{"formula": "anti-CdI2-type OTi2", "case": "nitrogen-on-oxygen substitution, doped with 5.56% nitrogen", "xc": "r²SCAN+rVV10", "density of states within about 0.4 eV of the Fermi level [states/eV per atom]": 0.359}
{"formula": "GaHf5Sb3", "sg": "P63/mcm", "xc": "DFT-LDA", "density of states within about 0.4 eV of the Fermi level [states/eV per atom]": 0.426}
{"formula": "C3HfMoTa2", "sg": "R3m", "case": "niobium-on-tantalum substitution (site 1 of 2), 1/8 substitution", "xc": "DFT (PBEsol)", "density of states within about 0.4 eV of the Fermi level [states/eV per atom]": 0.337}
{"formula": "AuGa2Pd2", "sg": "P4/mbm", "case": "zinc-on-gold substitution, 1/6 substitution", "xc": "hybrid DFT (HSE06)", "remark": "doubtful", "density of states within about 0.4 eV of the Fermi level [states/eV per atom]": 0.204}
{"formula": "AlLa9Sn2", "sg": "P4/mmm", "xc": "BLYP", "density of states within about 0.4 eV of the Fermi level [states/eV per atom]": 1.231}
{"formula": "Zr3S", "sg": "P1", "xc": "hybrid DFT (HSE06)", "density of states within about 0.4 eV of the Fermi level [states/eV per atom]": 0.586}
{"formula": "CaYAgCu", "sg": "F-43m", "xc": "DFT (r2SCAN)", "density of states within about 0.4 eV of the Fermi level [states/eV per atom]": 0.671}
{"formula": "MoS2Se2Ti", "sg": "P3m1", "case": "phosphorus-on-sulfur substitution (next to 3 Ti), 1/8 substitution", "xc": "HISS", "density of states within about 0.4 eV of the Fermi level [states/eV per atom]": 0.126}
{"formula": "V5Pt4Pd", "sg": "P4/mmm", "case": "Au substituting for Pt (site 2 of 2), 12.5% Au", "xc": "DFT (r2SCAN)", "density of states within about 0.4 eV of the Fermi level [states/eV per atom]": 0.836}
{"formula": "Ba2MgOSr", "sg": "P4/mmm", "xc": "MS-PBEl", "density of states within about 0.4 eV of the Fermi level [states/eV per atom]": 0.754}
{"formula": "Al5CuZr2", "sg": "Pbam", "case": "hafnium-on-zirconium substitution, 1/8 substitution", "xc": "MS-PBEl", "density of states within about 0.4 eV of the Fermi level [states/eV per atom]": 0.265}
{"formula": "Hf2RuSi2", "sg": "C2/m", "case": "manganese-on-ruthenium substitution, 1/6 substitution", "xc": "AM05", "density of states within about 0.4 eV of the Fermi level [states/eV per atom]": 0.506}